DFT results

Cl adatom on Al/Rh-terminated RhAl(110) at an initial I coverage of 4.9 nm⁻², cell cross-section 1.01 nm^2 by rev-vdW-DF2 (remark: this method missed its lab check on clean surfaces) → adsorption energy (negative if bound) -2.99 eV, change in adsorption energy from the clean surface (positive if weaker) 0.56 eV
MoH2(EtCp)2 adsorbed on Mo(110) precovered with 9.1 NH per nm², 1.75 nm² cell by RPBE//rev-vdW-DF2 (remark: the same calculation in rev-vdW-DF2 missed its lab check on clean surfaces; the layer rearranges into a higher form than its reference, and a lower one may exist; an adsorbate's ring lies on the surface, and has nearly left its metal; the layer has a lower arrangement that the search missed) → adsorption energy (negative if bound) 0.94 eV
SiH2I2 on pristine hexagonal wurtzite ZnO(10-10), intact molecule, surface coverage 0.75 nm^-2 by r2SCAN+rVV10 (remark: not checked against measurements; at best metastable, as a reacted form is lower in r2SCAN+rVV10) → adsorption energy (negative if bound) -1.10 eV
EtOH adsorbed on Ge(111), with one Cl on each top Ge atom, intact molecule, surface coverage 0.80 nm^-2 by HSE06-D3//r2SCAN+rVV10 (remark: not checked against measurements) → adsorption energy (negative if bound) -0.24 eV
EtOH adsorbed on AlN(0001), with OH on three in four of the top Al atoms and H2O on the rest, intact molecule, surface coverage 1.00 nm^-2 by rev-vdW-DF2//r2SCAN+rVV10 (remark: not checked against measurements; the slab has an unscreened polarization field; the surface is metastable, as it has a lower form) → adsorption energy (negative if bound) -0.77 eV
adsorbed CH3CH(CH3)OH on Rh(111) with preadsorbed CH2CHCH2 at 3.0 per nm², cell cross-section 1.01 nm^2 by rev-vdW-DF2 (remark: this method missed its lab check on clean surfaces) → adsorption energy (negative if bound) -0.67 eV
MoO2Cl2 adsorbate on a clean InAs(110) substrate, intact molecule, surface coverage 0.64 nm^-2 by ωB97M-V//r2SCAN+rVV10 (remark: the same calculation in r2SCAN+rVV10 missed its lab check) → adsorption energy (negative if bound) -1.36 eV
SiH2I2 on hydroxylated β-Ga2O3(010) with 5.8 μ1-OH and 5.8 bridging OH per nm², intact molecule, surface coverage 0.73 nm^-2 by RPBE-D3//r2SCAN+rVV10 (remark: not checked against measurements; at best metastable, as a reacted form is lower in r2SCAN+rVV10) → adsorption energy (negative if bound) -0.59 eV